Simulation summary

## reaction of HOCl with SiH(GeH₃)₃ in water to give HCl and Si(OH)(GeH₃)₃, un-ionized molecules at 1 M in pure water, without explicit solvation
ωB97M-V/C-PCM//B3LYP-D4 results
remark: checked against only a few measurements
Gibbs energy of reaction at 25 °C: -312.5 kJ/mol

## chlorine-passivated Si(100)-2×1 surface with one chlorine atom on each dimer atom, etch step Cl2(g) → Cl (held as an anion, near the surface but with no covalent bond to it) + Cl (on the site's neighbour Si and the site's own Si), with the surface's Si-Si (the named bond) parted (the first reaction of Cl2 near the Si-Si back bond of (*Ge)(*Si)SiCl2; once the site has reacted with 1 Cl2; Ge in place of one of the site's Si neighbours), simulation cell of 1.18 nm²
r2SCAN+rVV10 results
remark: includes the strain of a crowded layer
Cl-Cl distance at the transition state (a bond that the reaction breaks): 2.08 Å

## ZrO₂ in the tetragonal P42/nmc structure with Sc replacing 12.5% of the cations, charge-balanced by vacancies on 3.12% of the O sites, +2% biaxial strain relative to the polar phase's (001) plane, lowest-energy orientation for this phase, one Zr₂₈Sc₄O₆₂ SQS cell
r2SCAN+rVV10 results
remark: the tetragonal cell is distorted, and is tetragonal only on average
mean Bader charge of Sc: 2.10 e
mean Bader charge of Zr: 2.67 e
mean Bader charge of O: -1.34 e

## ZrBr adsorbed on Si-terminated ZrSi₂(021) (axes c < a < b)
optB88-vdW//rev-vdW-DF2 results
remark: the same calculation in rev-vdW-DF2 missed its lab check
formation energy (against Zr(s), HBr(g) and H2(g)): -2.84 eV

## gas-phase reaction Ru(acac)2(CO)2 + C6H5OH → Ru(OC6H5)(acac)(CO)2 + Hacac, second reactant: a molecular model of a phenolic hydroxyl; surface modeled: an oxidised carbon mask, or a resist; Hacac: acetylacetone (enol), acac: acetylacetonate
PBE0-D3(BJ)//ωB97X-D3(BJ) results
remark: not checked against measurements; the saddle lies below the separated products
activation enthalpy at 298 K (from separated reactants, singlet path): 4.4 kJ/mol

## In-Ga-Zn oxide (amorphous, 1:2:1 metal atomic ratio), Ga atom (neighbours O at 1.80, 1.83 and 1.85 Å; H at 1.65 Å; nearest metal Ga at 2.84 Å; 1.65 Å from the defect) at an O vacancy holding one H (charge 0; as H on metal; the missing O was bonded to 2 Ga and 1 Zn; nearest metals Zn at 1.7 Å, Ga at 1.9 Å, Ga at 1.9 Å, Ga at 3.1 Å and Zn at 3.3 Å)
HSE06 on r2SCAN geometries results
remark: a learned potential made the glass; it may ionize in a larger cell; this form is never the stable one in HSE06
net s spin on the atom (in its PAW sphere): 0.024 electrons
net p spin on the atom (in its PAW sphere): 0.037 electrons
net d spin on the atom (in its PAW sphere): 0.008 electrons

## cubic yttrium(III) oxide (space group Ia3̄, No. 206), antimony dopant on an yttrium site (Sb_Y), yttrium site having 6 oxygen neighbours, mean distance 2.28 Å, excess of spin-up over spin-down worth 1 μB at charge +1 and 0 μB at charge 0
r²SCAN results
remark: one charge is never the lowest (negative U)
mass-weighted displacement ΔQ between the charge states (+1/0): 2.80 amu^½ Å
largest displacement of an atom between the charge states (+1/0): 0.33 Å

## aqueous-phase Si–N bond cleavage of Si(OSiH₃)₂(NH₂)–NHSiH₃ (silicon oxynitride cluster) by HF₂⁻ in the presence of NH₄⁺, associative route in 1 M pre-associated etchant with 3 extra explicit solvent waters
LC-ωPBE-D3(BJ)/SMD//B3LYP-D4 results
remark: this method missed its lab check; the change with temperature is unreliable; probably overstates the barrier, as another protonated group would leave first; ωB97M-V's Si-N barriers are far below those from measured etch rates
log10 of the Eyring rate per bond in s⁻¹ (80 °C, 1 mol/L of preassociated etchant): 7.1

## Ru(0001) (clean), band of the C-C stretch of CH3 bonded to C (mixed with the rock of CH3 bonded to C; the higher in wavenumber of 2 such; one mode per cell) at the reacting site after the step AlMe2(OiPr) → AlMe(OiPr)* + Me*, in-plane cell area of 1.0 nm²
r2SCAN+rVV10 results
remark: such values missed their lab check in r2SCAN+rVV10; the product may have lower forms
harmonic wavenumber: 1144 cm-1
harmonic wavenumber with D in place of H: 907 cm-1

## In-Ga-Zn oxide (amorphous, 2:1:3 metal atomic ratio), Zn atom (bonded to 4 O; 3.89 Å from the defect) at an O vacancy (charge +2; the missing O was bonded to 2 Ga and 2 Zn; nearest metals Ga at 2.1 Å, Zn at 2.2 Å, Zn at 2.4 Å, Ga at 2.4 Å and Zn at 3.2 Å)
r²SCAN results
remark: not checked against measurements; a learned potential made the glass; without the cell's charged background, about 0.2 eV higher per unit of positive charge; with the core hole its sign may differ
initial-state Zn 1s binding-energy shift (relative to its element's mean in the defect-free film): -0.17 eV
initial-state Zn 1s binding-energy shift (relative to the same atom without the defect): 0.19 eV

## beta-gallia, beryllium-zirconium pair (Be_Ga–Zr_Ga), charge +1, spin 1/2, on the Ga site with 4 O at a mean 1.84 Å and the Ga site with 6 O at a mean 2.00 Å, about C1 symmetry, nucleus: Ga with 4 O at 1.83 to 1.88 Å, 3.35 Å from the atom with the most spin
PBEsol on HSE06 geometries results
quadrupole coupling eQVzz/h of ⁶⁹Ga: 21.0 MHz
net spin on the atom (in its Voronoi cell): 0.000 electrons

## amorphous indium-zinc oxide (1:3 In:Zn), O atom (bonded to 1 In and 3 Zn; 3.10 Å from the defect) at two interstitial H from a split H2 (charge 0; as one H on metal and a hydroxyl; the metals nearest to either H are Zn at 1.6 Å, Zn at 1.7 Å, Zn at 2.5 Å, Zn at 2.5 Å and In at 2.7 Å)
r²SCAN results
remark: such values missed their lab check; a learned potential made the glass; includes a lasting rearrangement of the glass
quadrupole coupling C_Q of ¹⁷O: -2.51 MHz
field-gradient asymmetry η: 0.46

## In-Ga-Zn oxide (amorphous, 3:2:1 metal atomic ratio), Zn atom (neighbours O at 1.97, 1.99 and 2.00 Å; H at 1.71 Å; nearest metal Ga at 3.06 Å; 1.71 Å from the defect) at interstitial H (charge -1; as H on metal; nearest metals Zn at 1.7 Å, In at 1.8 Å, In at 2.6 Å, In at 3.3 Å and Ga at 3.7 Å)
r²SCAN results
remark: not checked against measurements; a learned potential made the glass; usually not the lowest form at this charge; without the cell's charged background, about 0.2 eV higher per unit of positive charge; with the core hole its sign may differ
initial-state Zn 1s binding-energy shift (relative to its element's mean in the defect-free film): 0.58 eV
initial-state Zn 1s binding-energy shift (relative to the same atom without the defect): 0.56 eV

## hydroxylated wurtzite ZnO(0001) surface with 5.6 OH per nm² in bridge sites, C atom (in C3H7O; bonded to H, O and 2 C) of reacted iPrOH (split into C3H7O (on Zn) and H (on O)), adsorbate coverage of 0.92 per nm²
PBEsol ΔSCF on r2SCAN+rVV10 geometries results
remark: not checked against measurements; the slab has an unscreened polarization field; other products may be lower
core-level C 1s binding-energy shift (relative to C bonded to H, O and 2 C in gaseous iPrOH): -2.67 eV

## SiFN(CH₃)₂* → SiN(CH₃)₂* + F* on Si/Ti-terminated Ti₅Si₃(0001)
optB88-vdW//rev-vdW-DF2 results
remark: the same calculation in rev-vdW-DF2 missed its lab check; the program warned about an electronic state; the barrier may be too low, as DFT didn't follow the whole path
activation barrier from the adsorbed reactant: 0.30 eV

## gaseous AlH(NH3), name: amminehydridoaluminium
binary-encounter-Bethe (BEB) theory on G0W0 levels//ωB97X-D3(BJ) results
remark: not checked against measurements
electron energy at the peak of the ionization cross section: 50 eV